Task: estimate the r2SCAN result for BaAuScTe3 in Cmcm, No. 63.
Answer: magnetic moment 0.00 μB per atom

Task: estimate the r2SCAN+U result for MgNiPdO4 in P2/m, No. 10.
Answer: magnetic moment 0.00 μB per atom